First-principles data

compound & symmetry & functional & result \\
\hline
ScFe2In & Pmma & r²SCAN & magnetic moment 0.00 Bohr magnetons per atom \\
Na3HF2 & Immm & HSE06 & computed minimum vertical gap between the valence and conduction bands 6.85 eV; computed band gap with SOC 5.86 eV \\
SrCu9Si2 & I41/amd & r²SCAN & unscreened Drude ħω_p 4.01 eV; minimum unscreened ħω_p over polarizations 3.86 eV; lowest plasmon excitation energy 13.73 eV; plasmonic FOM (−Re ε/Im ε) at 633 nm 0.80; solar-weighted absorptance of an optically thick sample 31 %; visible light transmittance of a 10 nm film 37 % \\
Cs3TlCe2S6 & C2/m & r2SCAN+rVV10 & occupation n_4f per Ce atom 1.0; mean energy of the filled cerium 4f states measured from the valence band edge -1.27 eV; occupation n_3p per S atom 4.7; mean energy of the filled sulfur 3p states measured from the valence band edge -1.85 eV \\
La12Ge6C & R-3 & r²SCAN & minimum La–C interatomic distance 2.60 angstrom; minimum La–Ge interatomic distance 3.09 angstrom \\
MgPdPtIn & F-43m & r²SCAN & mean Bader basin volume V_Bader of Mg 5.4 Å^3; mean Bader basin volume V_Bader of Pd 20.3 Å^3; mean Bader basin volume V_Bader of Pt 24.9 Å^3; mean Bader basin volume V_Bader of In 15.8 Å^3 \\
CrMnRh4Ga2 & P4/mmm & r²SCAN & largest sphere-integrated spin magnetisation 3.92 μ_B \\
BaAg2Sn2 & I4/mmm & r²SCAN & occupation n_5p per Sn atom 3.0; Sn 5p-band center vs. EF (occupied states) -2.49 eV \\